DFT results

Task: estimate the DFT-r2SCAN result for KPuO2(CO3) (space group #194).
Answer: hole mass (in the ab plane) 28 m_e

Q: What does DFT-r2SCAN give for YNiSb2 (space group #129)?
A: The states at the Fermi level per eV per atom of its element (Y 4d) is 0.52, the states at the Fermi level per eV per atom of its element (Ni 3d) is 0.77, the states at the Fermi level per eV per atom of its element (Sb 5s) is 0.030 and the states at the Fermi level per eV per atom of its element (Sb 5p) is 0.37.

Q: What does r²SCAN+rVV10 give for Na3Sr3SbP2 (space group #189)?
A: The hole mass (in the ab plane) is 2.7 m_e and the hole mass (along c) is 0.24 m_e.

Task: estimate the DFT-r2SCAN result for Nb5Ga3 (space group #140).
Answer: nearest neighbours (Ga–Ga) 2.53 Å, nearest neighbours (Nb–Nb) 2.53 Å and nearest neighbours (Nb–Ga) 2.72 Å

Q: What does DFT-r2SCAN give for HfTiPd4 (space group #12)?
A: The quadrupole coupling size (Ti) is 11.6 MHz and the highest NQR line (Ti) is 2.46 MHz.

Q: What does DFT-r2SCAN give for SmCo2In (space group Pmma)?
A: The electrons per atom (filled shells, In 5p) is 2.3 and the band centre from the Fermi level (filled shells, In 5p) is -2.53 eV.

Q: What does r²SCAN+rVV10 give for MnSbTe (space group #14)?
A: The mean Bader basin volume (Mn) is 14.0 Å³, the mean Bader basin volume (Sb) is 31.3 Å³ and the mean Bader basin volume (Te) is 34.3 Å³.

Task: estimate the DFT-r2SCAN result for Ca2MgPt3Al4 (space group P-4m2).
Answer: energy of formation -0.88 eV/atom